crystal; symmetry; case; functional; remark; result
surface reaction Al(CH3CH(CH2)CH3)2(ads) + TaF5(ads) → Al(CH3CH(CH2)CH3)2F(ads) + TaF4(ads) on Al-terminated Al3Ta(110); -; -; rev-vdW-DF2; this method puts whole depositions too far uphill; energy change of the surface reaction, each species adsorbed on its own -0.81 eV
a-InGaZnO4; -; "O atom (bonded to 1 In and 3 Zn; 2.61 Å from the defect) at an O vacancy holding one H (charge -1; as H on metal; the missing O was bonded to 3 In; nearest metals In at 1.9 Å, In at 2.0 Å, In at 2.2 Å, Zn at 3.0 Å and In at 3.1 Å)"; r²SCAN; "not checked against measurements; a learned potential made the glass; it may ionize in a larger cell; metals trap two of the electrons, and in HSE06 such forms are almost never as stable as charge +1; without the cell's charged background, about 0.2 eV higher per unit of positive charge; with the core hole its sign may differ"; "ΔE_B(O 1s, initial state) with respect to the pristine-film O average 0.12 eV; defect-induced initial-state shift in the O 1s binding energy of the same atom -0.07 eV"
oxidative attack of H2O2 on the Si–Ge bond of the Si(GeH3)2F–GeH3 cluster model of SiGe in water; -; 3 further explicit waters, etchant at 1 mol/L, multistep oxidation; ωB97M-V/C-PCM//B3LYP-D4; "this method missed its lab check; in ωB97M-V/SMD it lies below a neighboring minimum, so is no barrier from that side"; ΔG_TS1 referenced to the separate reactants (Si–O bond making and H transfer, T = 25 °C) 53.8 kJ/mol
gas-phase reaction Sc(N(CH3)2)3 → ScH(N(CH3)2)2 + CH3NCH2; -; -; PBE0-D3(BJ); -; "imaginary frequency of the transition state (magnitude) 232 1/cm; TS C···H distance (bond cleavage) 2.144 angstrom; TS Sc···N distance (bond cleavage) 2.239 angstrom; Sc–H distance in the transition state, forming bond 1.931 angstrom"
YSi; Cmcm; interstitial carbon; LAK + defect scattering theory; not checked against measurements; isotropic average of the dilute-limit defect resistivity per at.% 46.7 μΩ cm per at.%
tetragonal ZrO2; -; interstitial manganese, in the growth that favours it most, with chemical potentials relative to the elements of 0 eV for Mn; r2SCAN with HSE06 band edges; "a lower state may be missing; an unsure finite-size correction; not checked against measurements"; "E_f(q = +7, E_F = E_VBM) -14.19 eV; E_f(q = +6, E_F = E_VBM) -13.64 eV; E_f(q = +5, E_F = E_VBM) -11.65 eV"
bare Mo(110); -; "surface Mo atom (bonded to H and 10 Mo, and to B of the adsorbate; 0.1 Å above the adsorbate-free surface's top heavy atom; one of 3 alike) beside the adsorbed product of the step BH3 → BH2* + H*, coverage 0.89 per nm²"; RPBE ΔSCF on r2SCAN+rVV10 geometries; "its lab check passed, but had no case like this; the product may have lower forms"; "Mo 3d5/2 BE (vs. E_F, one-point calibration to experiment) 227.82 eV; Mo 3d5/2 binding energy shift relative to the substrate peak -0.07 eV"
fragmentation of gaseous AlH(SH) into AlH and SH⁻ upon electron capture; -; -; CCSD(T)//ωB97X-D3(BJ); not checked against measurements; thermochemical threshold at 0 K 0.34 eV